formula; symmetry; method; density of states within about 0.2 eV of the Fermi level [states/eV per atom]
ZrAuIn; P6₃/mmc; MS0; 0.292